Simulation summary

Task: estimate the DFT-PBEsol result for Zr4NbC4 (001) (No. 87) (4.7 Å film).
Answer: density of states within about 0.2 eV of the Fermi energy 0.542 states/eV per atom

Task: estimate the DFT-r2SCAN result for VMoO5 (010) (No. 8) (5.6 Å film).
Answer: surface formation energy 0.71 J/m2